crystal  case  theory  remark  thermodynamic threshold (T = 0 K) [eV]
the gas-phase ion-pair formation e⁻ + ScEt3 → ScEt2⁺ (rearranged) + C2H5⁻ + e⁻  -  CCSD(T)//ωB97X-D3(BJ)  not checked against measurements  8.55
the gas-phase dissociative ionization e⁻ + Fe(CO)(NO)2 → Fe(NO)2⁺ + CO + 2 e⁻  -  CCSD(T)//ωB97X-D3(BJ)  not checked against measurements  8.80
the gas-phase dissociative electron attachment e⁻ + TiCl3(hmds) → TiCl3 + hmds⁻  hmds: bis(trimethylsilyl)amido  r²SCAN-D4//ωB97X-D3(BJ)  not checked against measurements  1.33
the gas-phase dissociative ionization e⁻ + ZnEt(iPr) → ZnEt⁺ + iPr + 2 e⁻  -  CCSD(T)//ωB97X-D3(BJ)  not checked against measurements  9.72